{"formula": "GaAl2BSb4", "sg": "#25", "xc": "r2SCAN+rVV10", "volume [Å³/atom]": 26}
{"formula": "In3AlSb2As2", "sg": "#5", "case": "pressure: 1.5 GPa", "xc": "optB86b-vdW", "remark": "doubtful: the gap is so narrow that the bands may be crossed or inverted", "calculated smallest direct gap [eV]": 0.142}
{"formula": "Ga2AlB2N5", "sg": "Imm2", "case": "at 2 GPa", "xc": "r2SCAN+rVV10", "lowest optical phonon at the zone centre (negative if imaginary) [cm⁻¹]": 157.5}
{"formula": "Na2RbPS4", "sg": "#121", "xc": "PET-OMat-S (machine-learned potential)", "volume [Å³/atom]": 27}
{"formula": "Cd5Mn3Se4Te4", "sg": "#160", "xc": "MACE-MPA-0 (machine-learned potential)", "remark": "not the ground state", "lowest optical phonon at the zone centre (negative if imaginary) [cm⁻¹]": 14.24}
{"formula": "Cs2Rb2IBr3", "sg": "#8", "xc": "DFT-r2SCAN", "volume [Å³/atom]": 47}
{"formula": "Pt10SiGe", "sg": "#2", "xc": "PET-OMAD-S (machine-learned potential)", "remark": "doubtful: it relaxed to a cell whose proportions differ from the given one's by over 8%", "shear modulus (Hill average) [GPa]": 55.41, "Young's modulus (Hill average) [GPa]": 154.2, "highest zone-centre vibration of the computed cell [cm⁻¹]": 348.2, "energy of mixing from Pt5Ge and Pt5Si in the C2/m structure [meV/atom]": 1.911, "Poisson's ratio (Hill average)": 0.392, "longitudinal speed of sound in a polycrystal [km/s]": 4.042}
{"formula": "alpha-SrSiO3", "case": "-1.6% isotropic strain within the (100) plane", "xc": "r2SCAN50", "calculated band gap [eV]": 9.7}
{"formula": "K6Cu2IBr3", "sg": "#5", "xc": "DFT-r2SCAN", "remark": "doubtful", "hole mass (harmonic mean over directions) [m_e]": 2.209}
{"formula": "InAlSb2", "sg": "#115", "xc": "DFT-PBEsol", "volume [Å³/atom]": 32}
{"formula": "ZnTiO3", "sg": "Pnma", "case": "on the lattice of ZnZrO3", "xc": "DFT-HSE06", "remark": "doubtful: a control may not isolate what it is meant to, or may not be quite as described", "calculated band gap [eV]": 3.6, "measured": "unstrained ZnTiO3 (R-3): band gap 3.1 eV"}
{"formula": "Na2HgSiS3Se", "sg": "Cm", "xc": "DFT-PBEsol", "remark": "doubtful", "hole mass (harmonic mean over directions) [m_e]": 1.078}